Simulation summary

Compound & Method & Remark & Adsorption energy referenced to the free atom, for the incorporated or reconstructed state [eV] \\
\hline
isolated Nb adatom on clean β-Mo₂N(001) & rev-vdW-DF2 & the same calculation in r2SCAN+rVV10 missed its lab check on metal adatoms; one such structure, met by chance & -6.461 \\
a single Fe adatom on bare tetragonal W2N(001), of the β-Mo2N type & rev-vdW-DF2 & the same calculation in r2SCAN+rVV10 missed its lab check on metal adatoms; the surface is metastable, as it has a lower form; one such structure, met by chance & -4.920 \\
single W adatom on a single pseudomorphic layer of Pd on Cu(100) & r²SCAN+rVV10 & this method missed its lab check on metal adatoms; a lower site may have been missed; probably depends on the cell's size; the added element's arrangement is assumed; one such structure, met by chance & -7.173 \\
a single Y adatom on bare InP(110) & r²SCAN+rVV10 & this method missed its lab check on metal adatoms; a lower site may have been missed; one such structure, met by chance & -4.998 \\
single Fe adatom at a close-packed step of fcc Co(100) & RPBE & the same calculation in r2SCAN+rVV10 missed its lab check on metal adatoms; one such structure, met by chance & -4.087 \\
isolated Mo adatom on Ir(111) covered with 0.25 ML of S & r²SCAN+rVV10 & this method missed its lab check on metal adatoms; the added element's arrangement is assumed; one such structure, met by chance & -4.612 \\
single Ti adatom at an A step (with a square microfacet) of Mg(0001) & r²SCAN+rVV10 & this method missed its lab check on metal adatoms; one such structure, met by chance & -3.301 \\